First-principles data

| compound | symmetry | functional | result |
|---|---|---|---|
| MgCrV(PO4)2(OH)2 | No. 2 | hybrid DFT (HSE06) | calculated band gap 3.26 eV |
| SrMg2ZnSi | No. 107 | DFT (r2SCAN) | electrons per atom (filled shells, Zn 3d) 10; band centre from the Fermi level (filled shells, Zn 3d) -7.30 eV; electrons per atom (filled shells, Si 3p) 4.4; band centre from the Fermi level (filled shells, Si 3p) -1.98 eV |
| NaPtAlO4 | No. 74 | DFT (r2SCAN) | volume 11.1 Å³/atom |
| La6SbAs2Se3 | No. 12 | r²SCAN+rVV10 | width of hyperbolic range 0.00 eV; mean interband ε2 from 800 to 2500 nm 1.5 |
| SrAg2ZrF8 | No. 47 | DFT (r2SCAN) | volume 14.6 Å³/atom |
| NaGdCu6O8 | Pm-3 | r²SCAN+U | electrons per atom (filled shells, Gd 5d) 1.3; band centre from the valence band top (filled shells, Gd 5d) -4.06 eV; electrons per atom (filled shells, Gd 4f) 7.1; band centre from the valence band top (filled shells, Gd 4f) -2.73 eV; electrons per atom (filled shells, Cu 3d) 9.3; band centre from the valence band top (filled shells, Cu 3d) -4.22 eV |
| Cs2MoBr5Cl | No. 42 | r²SCAN+U+rVV10 | electrons per atom (filled shells, Cl 3p) 5.5; band centre from the valence band top (filled shells, Cl 3p) -2.23 eV |
| BaCuAgSb2 | No. 119 | r²SCAN+rVV10 | unscreened plasma energy of free electrons 2.61 eV; lowest plasmon 11.90 eV; sunlight absorbed by an opaque piece 53 %; daylight through a 10 nm film 29 %; width of hyperbolic range 0.00 eV; mean interband ε2 from 800 to 2500 nm 17 |